Computed values

At the RPBE//r²SCAN+rVV10 level, the reaction HBr(g) → Br(surface) + 1/2 H2(g) on bare 2×2-reconstructed Si(111) containing adatoms and rest atoms, following bromine adsorption to 11.7 × 10¹⁴ cm⁻² (A = 1.53 nm² per surface cell) (remark: r2SCAN+rVV10 missed its lab check on metals; a rebuilt layer, which a real surface needn't reach; this coverage is unstable against its neighbours, or a lower structure was missed) shows a mean reaction energy (from zero up to this coverage) of -0.78 eV. According to rev-vdW-DF2//r²SCAN+rVV10, the reaction H(g) → H(surface) on H/Rh(100) with 3.5 H atoms nm⁻² adsorbed on the originally clean surface (A = 1.15 nm² per surface cell) (remark: r2SCAN+rVV10 missed its lab check) has a mean reaction energy (from zero up to this coverage) of -2.95 eV. According to rev-vdW-DF2//r²SCAN+rVV10, the reaction H2S(g) → S(surface) + H2(g) on initially bare NiSi(010), in the setting Pnma, whose b is the shortest axis, after adsorbing 10.6 S per nm² (1.13 nm² cell) (remark: not checked against measurements; a rebuilt layer, which a real surface needn't reach; the starting surface has a lower form) has a mean reaction energy (from zero up to this coverage) of -1.17 eV. According to (RPA+rSE)@PBEsol//r²SCAN+rVV10, the reaction HF(g) → HF(surface, split or whole) on reconstructed clean β-Si3N4(0001) surface after adsorption of 0.7 HF molecules per nm² (A = 1.50 nm² per surface cell) (remark: not checked against measurements; its edge-sharing tetrahedra may be unusually reactive) has a mean reaction energy (from zero up to this coverage) of -4.14 eV. According to RPBE//r²SCAN+rVV10, the reaction O(surface) + 2 HF(g) → 2 F(surface) + H2O(g) on reconstructed β-Ga2O3(010) after fluorination, with terminal and bridging F and 2.2 O nm⁻² each replaced by 2 F (A = 1.37 nm² per surface cell) (remark: not checked against measurements; a rebuilt layer, which a real surface needn't reach) has a mean reaction energy (from zero up to this coverage) of -0.91 eV. At the r²SCAN+rVV10 level, the reaction O(surface) + F2(g) → 2 F(surface) + 1/2 O2(g) on initially clean m-ZrO2(001) after O → 2 F exchange at 2.8 O/nm² (rearranged structure) (A = 1.07 nm² per surface cell) (remark: not checked against measurements) shows a mean reaction energy (from zero up to this coverage) of -5.99 eV. At the rev-vdW-DF2//r²SCAN+rVV10 level, the reaction HF(g) → F(surface) + 1/2 H2(g) on F/Ir(100) with 10.2 F atoms nm⁻² adsorbed on the originally clean surface (A = 1.18 nm² per surface cell) (remark: r2SCAN+rVV10 missed its lab check) shows a mean reaction energy (from zero up to this coverage) of 0.15 eV. At the HSE06//r²SCAN+rVV10 level, the reaction F(g) → F(surface) on (11-20) face of 4H-SiC, initially bare, after uptake of 14.9 F per square nanometre (A = 1.07 nm² per surface cell) (remark: r2SCAN+rVV10 missed its lab check on metals; a rebuilt layer, which a real surface needn't reach) shows a mean reaction energy (from zero up to this coverage) of -5.05 eV.